DFT results

* CdNbO3Cl (Pnma): r2SCAN+rVV10 density-of-states mass of the electrons 0.72 mₑ, density-of-states mass of the holes 16.96 mₑ, electrons' least distance to the next band, among the states near their edge 0.11 eV, electron mass in the lightest direction 0.54 mₑ, electron mass in the heaviest direction 1.10 mₑ, distance from the electrons' edge to the other spin's 0.00 eV
* NiTeO$_{4}$ (No. 14): Boltzmann equation in r2SCAN share of the lattice thermal conductivity that is tunnelling between modes at 300 K by the Boltzmann equation in r2SCAN 1.16 %, mean width of the phonons, as a share of their frequency, at 300 K by the Boltzmann equation in r2SCAN 0.92 %
* inverse spinel dizinc stannate (No. 91): TASK theoretical excess of the least direct gap over the band gap in TASK 0.00 eV
* Al$_{2}$Ti$_{5}$N$_{3}$ (No. 166): linear response in r2SCAN electron-phonon coupling λ 0.44
* HfCo$_{3}$Al$_{2}$ (No. 164): r2SCAN shear modulus 105 GPa, Young's modulus 259 GPa
* CuCdAlTe$_{3}$ (No. 8): PBEsol, with the gap widened to HSE06's electronic permittivity with the gap widened to HSE06's 8.1, static permittivity with the gap widened to HSE06's 10.5
* orthorhombic SrPbO3 (Pnma): r2SCAN density 7.71 g/cm³, energy above competing phases -23 meV/atom, cohesive energy 4.56 eV/atom [experiment: density 7.828 g/cm³ (perovskite, from unit-cell volume)]
* LiZr$_{2}$S$_{4}$ (No. 227): r2SCAN+rVV10 volume 21 Å³/atom